| formula | case | method | remark | reverse reaction barrier with respect to separately adsorbed products [eV] |
|---|---|---|---|---|
| reaction Si3H8* → SiH3SiH2* + SiH3* on Ru/Si-terminated CsCl-type RuSi(110) precovered with 2.1 tmm per nm² | 0.97 nm² cell, tmm: trimethylenemethane | rev-vdW-DF2 | this method missed its lab check on clean surfaces' barriers; a bond is so stretched that an adsorbate may be little more than its pieces; the barrier may be far too high, as the path may not begin at the reactant's lowest pose; the layer rearranges into a higher form than its reference, and a lower one may exist | 2.49 |